When Sc₃Zr₂Ni₅Sn₅ [Imm2] is calculated with r2SCAN meta-GGA, the magnetization M is 0.00 Bohr magnetons per atom.

We ran r2SCAN meta-GGA on Sc4Zr3WN8 [R-3m] and found that its magnetization M is 0.00 Bohr magnetons per atom.

When Co₅Ge₂Bi [P6₃/mmc] is calculated with r²SCAN+rVV10 (remark: the magnetic order is undecided), the magnetization M is 0.76 Bohr magnetons per atom.

We ran r2SCAN meta-GGA on La₁₁Cr₄ThN₂₀ [Cm] and found that its magnetization M is 0.00 Bohr magnetons per atom.

We ran r2SCAN meta-GGA on GeAs [C2/c] and found that its magnetization M is 0.00 Bohr magnetons per atom.

When LaPa₃N₄ [Cmmm] is calculated with r2SCAN meta-GGA, the magnetization M is 0.00 Bohr magnetons per atom.

When Sr2AuAs [Fm-3m] is calculated with r²SCAN+rVV10, the magnetization M is 0.00 Bohr magnetons per atom.

We ran r²SCAN+rVV10 on KBi₂OS₂Cl [P4/nmm] and found that its magnetization M is 0.00 Bohr magnetons per atom.

When K₂GeO₃ [Cmc2₁] is calculated with HSE06 hybrid DFT, the magnetization M is 0.00 Bohr magnetons per atom.

We ran r2SCAN meta-GGA on FeSi₁₅H₁₄ [P3] and found that its magnetization M is 0.00 Bohr magnetons per atom.

When Ag₆NbP₅N₁₂ [Pc] is calculated with r²SCANh, the magnetization M is 0.00 Bohr magnetons per atom.

We ran r2SCAN meta-GGA on Ag₂CuTaS₄ [P4̄2m] and found that its magnetization M is 0.00 Bohr magnetons per atom.

We ran r²SCANh on Cu16ZnGa6TiB8S32 [P-4] and found that its magnetization M is 0.00 Bohr magnetons per atom.

When Sc₄GaN₃ [P6₃/mmc] is calculated with r2SCAN meta-GGA, the magnetization M is 0.00 Bohr magnetons per atom.

We ran HSE06 hybrid DFT on Ru₂O₃ [R3̄c] and found that its magnetization M is 0.00 Bohr magnetons per atom.

We ran r²SCAN+rVV10 on Bi₂MoO₅Cl₂ [P2/c] and found that its magnetization M is 0.00 Bohr magnetons per atom.